Simulation summary

| crystal | theory | remark | log10 k_des (s⁻¹) at 200 °C | log10 k_des (s⁻¹) at 300 °C | log10 k_des (s⁻¹) at 400 °C |
|---|---|---|---|---|---|
| Si3H8 adsorbed on Si-terminated NbSi2(10-12) | detailed balance with unit sticking on optB88-vdW//rev-vdW-DF2 | the same calculation in rev-vdW-DF2 missed its lab check on binding energies; some starts fell apart, so it may be short-lived | 6.9 | 9.1 | 10.5 |